DFT results

| Crystal | System | Method | Remark | Result |
|---|---|---|---|---|
| dried amorphous SiO2, with strained, exposed Si and 1.4 free OH per nm² | surface O atom (bonded to Si, and to Al of the adsorbate; 0.9 Å below the adsorbate-free surface's top heavy atom) beside reacted AlMe2Cl (split into CH3AlCl (on O) and CH3 (on Si)), coverage 0.69 per nm² | PBEsol ΔSCF on r²SCAN+rVV10 geometries | its lab check passed, but had no case like this; one small patch, and a learned potential made the glass; the surface is metastable, as it has a lower form; other products may be lower | O 1s BE (vs. E_vac of the adsorbate-free surface, one-point calibration to experiment) 537.44 eV; O 1s CLS relative to the substrate component -0.74 eV |
| hydroxylated monoclinic HfO2 (-111) facet with 2.3 terminal OH and 2.3 μ-OH groups per nm² | surface O atom (bonded to 3 Hf, and to Si of the adsorbate; 1.0 Å below the adsorbate-free surface's top heavy atom) beside the adsorbed product of the step O-H* + Si(nPr)Cl3 → O-Si(nPr)Cl2* + HCl, adsorbate coverage of 0.76 per nm² | r²SCAN ΔSCF on r²SCAN+rVV10 geometries | its lab check passed, but had no case like this; the product may have lower forms | O 1s BE (vs. E_vac of the adsorbate-free surface, one-point calibration to experiment) 535.72 eV; O 1s CLS relative to the substrate component 0.51 eV; O 1s XPS shift due to initial-state effects, measured from the substrate's own peak 0.25 eV; final-state term of ΔEB(O 1s) relative to the substrate peak 0.26 eV |